{"formula": "Th2TiO6", "sg": "C2/c", "xc": "r2SCAN", "volume per atom [A^3/atom]": 14}
{"formula": "Ca2C3", "sg": "Pa-3", "xc": "r2SCAN", "volume per atom [A^3/atom]": 17}